Simulation summary

Calculations on HfW2 on H-terminated diamond(001) with r²SCAN yield an interface energy of 3.02 J m-2. Calculations on IrGa on AlGaN2(0001) with r²SCAN with HSE06 band edges (remark: this method failed its lab check) yield an n-type Schottky barrier of 1.84 eV and a p-type Schottky barrier of 2.35 eV. With r²SCAN+rVV10 with HSE06 band edges, we obtain for a film of MgO$_2$H$_2$(0001) on hexagonal MoTe$_2$(0001) a valence band lineup (film measured from the substrate) of -0.54 eV and a conduction band lineup (film measured from the substrate) of 4.80 eV. Calculations on a Ni$_2$In$_3$ contact to InP(110) with r²SCAN with HSE06 band edges (remark: this method failed its lab check) yield an n-type Schottky barrier of 0.40 eV and a p-type Schottky barrier of 0.93 eV. Calculations on a film of BeTe(110) on CuInSe$_2$(110), fit 2 with HSE06 (remark: this method missed its lab check) yield a valence band lineup (film measured from the substrate) of -0.22 eV and a conduction band lineup (film measured from the substrate) of 1.43 eV. With r²SCAN, we obtain for an Y$_5$Sn$_3$ contact to InP(001) an interface energy of -1.29 J m-2. Calculations on a-Al$_{0.8}$Ca$_{0.2}$O$_{1.2}$N$_{0.13}$/GaN with dielectric-dependent PBE0 (remark: a learned potential made the glass) yield a calculated forbidden gap width of the dielectric of 6.132 eV. Calculations on interstitial Cl at the C54-TiSi$_2$(010)/Si(001) interface (1.35×10¹⁴ per cm²) with HSE06 (remark: another sort of site lies lower; this method puts another site lower; a lone dopant may differ; an idealized interface; the same calculation in r2SCAN failed its lab check) yield a ΔSBH for electrons (doped − undoped) of -0.07 eV. With r²SCAN+rVV10, we obtain for A15 W(111) on Mg$_2$Sn(111) a shortest interatomic distance across the interface of 2.66 Å and an interface dipole barrier of 1.05 eV. Calculations on a film of Ag$_3$PSe$_4$(010) on CuGaSe$_2$(101) with r²SCAN+rVV10 with HSE06 band edges yield a valence band lineup (film measured from the substrate) of -0.53 eV and a conduction band lineup (film measured from the substrate) of -0.57 eV. With r²SCAN with hybrid band edges, we obtain for a-Zr$_{0.7}$Zn$_{0.3}$O$_{1.7}$/4H-SiC (remark: a learned potential made the glass; this method failed a lab check: barrier for electrons) a CBO (barrier for electrons) of 0.328 eV. With r²SCAN with HSE06 band edges, we obtain for a NiSb contact to AlSb(001) (remark: this method failed a lab check: a barrier's change between two contacts on one III–V crystal; this method failed a lab check: a barrier's change between two nitrides or other such compounds on Si or Ge) an n-type Schottky barrier of 1.10 eV and a p-type Schottky barrier of 0.47 eV. Calculations on Al$_2$O$_3$(100) (β-gallia structure) covered by Ni(001) with r²SCAN+rVV10 yield an equilibrium interfacial distance d$_0$ of 2.16 Å. Calculations on V3Pt on GaSb(110) with r²SCAN yield an interface energy of 0.69 J m-2. Calculations on LaOBr(001) on Au(100) with r²SCAN+rVV10 (remark: this method missed its lab check) yield a film electronic permittivity (out-of-plane) of 4.26. Calculations on Ti_Mo substitutional defect at the interface between MoSi$_2$(110) and Si(001) (1.12×10¹⁴ per cm²) with HSE06 (remark: another sort of site lies lower; an idealized interface; the same calculation in r2SCAN failed its lab check) yield an impurity energy on the Si sublattice in the first atomic plane of MoSi$_2$, referenced to the principal interfacial site of -0.17 eV, an E$_{rel}$ (Mo site, MoSi$_2$ atomic layer 2, main interface site = 0) of -0.01 eV and a relative energy (Mo site in bulk-like MoSi$_2$ vs. main interface site) of 0.49 eV.